[rev-vdW-DF2//r2SCAN+rVV10] amorphous SiO2 with 4.1 OH per nm², tris(methylcyclopentadienyl)yttrium adsorbed on a full inhibitor layer of (dimethylamino)trimethylsilane (bound by SiMe3(NMe2) + H* → SiC3H9* + C2H7N; 2.8 per nm²), less one molecule per cell,, 1.45 nm² cell (remark: not checked against measurements; one patch of a glass that a learned potential made; the slab has a lower form): molecular adsorption energy (negative if bound) = -0.86 eV
[HSE06-D3(BJ)//r2SCAN+rVV10] F-terminated amorphous HfO2 (6.7 F nm⁻²), bis(ethylcyclopentadienyl)ruthenium adsorbed on a full inhibitor layer of aniline (bound by aniline → aniline*; 3.3 per nm²), less one molecule per cell,, cell footprint 1.19 nm² (remark: not checked against measurements; one patch of a glass that a learned potential made; the slab has a lower form): molecular adsorption energy (negative if bound) = -1.23 eV
[RPBE//r2SCAN+rVV10] clean Ru(10-10) surface, MoF6 adsorbed, cell footprint 0.92 nm² (remark: not checked against measurements; its electronic state is in doubt; r2SCAN+rVV10's magnetism here may be an artefact): molecular adsorption energy (negative if bound) = -1.14 eV
[r2SCAN+rVV10] bare TiN(100), tricarbonyl(trimethylenemethane)ruthenium adsorbed on a full inhibitor layer of octylphosphonic acid (bound by OctPO3H2 → PC8H18O3* + ½ H2; 5.0 per nm²), 1.78 nm² cell (remark: not checked against measurements): molecular adsorption energy (negative if bound) = -0.51 eV
[optB88-vdW//r2SCAN+rVV10] clean W(110) surface, MoF6 adsorbed on a full inhibitor layer of butylphosphonic acid (bound by BuPO3H2 → PC4H10O3* + ½ H2; 5.4 per nm²), less one molecule per cell,, cell footprint 1.48 nm² (remark: not checked against measurements; the reference layer relaxed to a lower form): molecular adsorption energy (negative if bound) = -3.23 eV